Computed values

We ran r2SCAN meta-GGA on IrTm3 (Pnma) and found that its compression modulus is 72 GPa.
When IrBaSbO6 (P312) is calculated with r2SCAN meta-GGA, the rigidity modulus is 38.0 GPa, the Young's modulus (Y) is 101 GPa, the Poisson coefficient is 0.32, the theoretical density is 6.47 g/cm³, the hydrostatic bulk modulus is 87.2 GPa and the universal anisotropy index A^U is 1.3.
We ran r2SCAN meta-GGA on Rh6MnMg5 (Cmmm) and found that its E_f is -0.47 eV per atom.
When the 121Sb Mössbauer spectrum of MoNb5Sb2 (P-4m2) is calculated with r2SCAN meta-GGA, the δ_IS (Sb, rel. to InSb) is 3.40 mm/s, the eQV_zz(Sb) is -1.06 mm/s, the EFG V_zz (Sb) is 2.42 ×10²¹ V/m² and the η_Q(Sb) is 0.58.
We ran r2SCAN meta-GGA on MnPd9Al2 (P4/mmm) and found that its average Bader volume of Mn is 10.9 Å3, its average Bader volume of Pd is 16.7 Å3 and its average Bader volume of Al is 7.2 Å3.
We ran r2SCAN meta-GGA on Cu2RhCoSc4 (R-3m) and found that its interband part of Im ε(ω) at a photon energy of 0.5 eV is 67, its interband part of Im ε(ω) at a photon energy of 0.75 eV is 33, its interband part of Im ε(ω) at a photon energy of 1 eV is 24, its interband part of Im ε(ω) at a photon energy of 1.25 eV is 20, its interband part of Im ε(ω) at a photon energy of 1.5 eV is 15 and its interband part of Im ε(ω) at a photon energy of 2 eV is 12.
We ran r2SCAN meta-GGA on Mg2RhGa8 (P4/mmm) and found that its volume-normalized absorption cross section of a small nanosphere in water (400–700 nm) is 7.4 μm²/μm³ and its volume-normalized absorption cross section of a small nanosphere in water (700–1350 nm) is 2.2 μm²/μm³.
When Ca4BiNTe (Cmcm) is calculated with r2SCAN shifted to the HSE06 gap+SOC, the computed blueshift of the absorption onset from the bandgap is 0.53 eV, the optical absorption edge at 10 μm⁻¹ (direct transitions only) is 2.33 eV, the direct contribution to the absorption coefficient at 589 nm is 7.0 per μm and the ideal solar conversion efficiency of a 0.5 micron thick PV cell without phonon-assisted absorption is 17.3 %.